Simulation summary

| Crystal | Theory | Remark | Reaction energy for separately adsorbed reactants and products [eV] |
|---|---|---|---|
| RuO(OH)* fragmentation step giving RuO* + OH* on an Ru(101̄1) slab | r2SCAN+rVV10//rev-vdW-DF2 | this method puts whole depositions too far uphill | 0.07 |
| CH₃CHO* + O* -> CH₃CO* + OH* on Mo (110) | RPBE//rev-vdW-DF2 | not checked against measurements | 0.59 |